Simulation summary

With rev-vdW-DF2, we obtain for a parallel bilayer of MoSi2N4 midway between AbBcBbA BcCaCcB and AbBcBbA CaAbAaC stacking (under a vertical pressure of 8 GPa, sites lettered from the bottom, anions in capitals) (remark: not checked against measurements) an energy (enthalpy) relative to AbBcBbA BcCaCcB stacking of 38.05 meV per unit cell and a van der Waals gap (distance between facing atomic planes) of 2.646 Å.